{"formula": "non-crystalline In–Ga–Zn oxide with [In]:[Ga]:[Zn] = 1:1:2", "case": "O atom (bonded to 2 In and 1 Ga at 1.85 to 2.15 Å), quenched, defect-free, sample ID 2", "xc": "LAK on r2SCAN geometries", "remark": "such values missed their lab check; a learned potential made the glass", "C_Q(¹⁷O) [MHz]": 3.93}
{"formula": "interstitial H in amorphous InGaZnO4 (cooled at 3 K/ps)", "case": "mean over sites", "xc": "DD-PBE0 + transition-state theory with r2SCAN prefactors", "remark": "a learned potential made the glass; not checked against measurements; in r2SCAN it would probably ionise first at some sites", "common logarithm of the jump frequency in s⁻¹ for the lowest-barrier H migration step among metal cations, charge state -1, at 100 °C": 3.6, "common logarithm of the jump frequency in s⁻¹ for the lowest-barrier H migration step among metal cations, charge state -1, at 250 °C": 6.3, "common logarithm of the jump frequency in s⁻¹ for the lowest-barrier H migration step among metal cations, charge state -1, at 400 °C": 7.8}
{"formula": "gas-phase protolysis Pt(CH3)2(cod) + CH3OH → Pt(CH3O)(CH3)(cod) + CH4", "case": "cod: 1,5-cyclooctadiene", "xc": "transition-state theory with Eckart tunneling on ωB97M-V//ωB97X-D3(BJ)", "remark": "this method missed its lab check on rates", "log₁₀ of the second-order rate constant (cm³ molecule⁻¹ s⁻¹) in the infinite-pressure limit at 100 °C": -32.4, "log₁₀ of the second-order rate constant (cm³ molecule⁻¹ s⁻¹) in the infinite-pressure limit at 200 °C": -28.8, "log₁₀ of the second-order rate constant (cm³ molecule⁻¹ s⁻¹) in the infinite-pressure limit at 300 °C": -26.4, "log₁₀ of the second-order rate constant (cm³ molecule⁻¹ s⁻¹) in the infinite-pressure limit at 400 °C": -24.7}
{"formula": "aqueous equilibrium [Au(S2O3)(H2O)]⁻ + S2O3²⁻ ⇌ [Au(S2O3)2]³⁻ + H2O", "case": "ligand, in any protonation state: thiosulfate", "xc": "ωB97M-V/SMD//B3LYP-D4 with 12 explicit outer waters", "remark": "this method missed its lab check; the method's mean absolute error on like measurements is 1.8 log units", "decadic logarithm of the complexation constant at 25 °C": 10.6, "standard Gibbs free energy change for the reaction at 25 °C [kJ/mol]": -60.7}
{"formula": "V_O in a-In-Ga-Zn-O (In:Ga:Zn = 1:1:4)", "case": "sample #2, 156 atoms", "xc": "DD-PBE0", "remark": "a learned potential made the glass; not checked against measurements; corrected for the glass's own relaxation", "E_CBM − ε(+2/0), each charge state in its own ground-state site [eV]": -0.02}
{"formula": "α-cristobalite SiO₂(101) surface with 4.9 F atoms per nm²", "case": "surface F atom (bonded to Si, and to Al of the adsorbate; 0.4 Å below the adsorbate-free surface's top heavy atom) beside intact adsorbed AlCl3, adsorbed at a surface density of 0.61 × 10¹⁴ per cm²", "xc": "r2SCAN ΔSCF on r2SCAN+rVV10 geometries", "remark": "its lab check passed, but had no case like this", "F 1s core-electron binding energy (CEBE) from the adsorbate-free substrate's vacuum level on a scale anchored to one measured line [eV]": 694.76}
{"formula": "GeH₄* on hexagonal La₂O₃(0001) hydroxylated to 10.0 OH per nm²", "case": "non-dissociative adsorption, θ = 0.83 nm⁻²", "xc": "r2SCAN+rVV10", "remark": "one of several forms of this termination; the surface is metastable, as it has a lower form", "slab deformation energy [eV]": 0.03, "E_def(adsorbate) [eV]": 0.00, "adsorbate-slab interaction energy, excluding deformation energies [eV]": -0.38, "nonlocal dispersion contribution to the adsorption energy [eV]": -0.20, "adsorption ΔZPE [eV]": 0.04, "highest normal-mode wavenumber of the adsorbate in the harmonic approximation [cm-1]": 2165}
{"formula": "zinc-blende GeSi", "sg": "F-43m", "case": "interstitial W", "xc": "DD-RSH-CAM", "remark": "a lower state may be missing; this method missed its lab check on levels", "zero-phonon transition energy for electron capture by the q = +1 defect [eV]": 0.74, "reorganization energy for electron capture by the q = +1 defect [eV]": 0.09, "average vibrational quantum for electron capture by a centre of charge +1 [meV]": 31, "lower bound to the Huang-Rhys S factor for electron capture at a centre in charge state +1": 3.0, "classical NMP barrier (e⁻ capture, initial charge state +1) [eV]": 1.15, "emission maximum assuming radiative electron capture by a center of charge +1 [eV]": 0.65}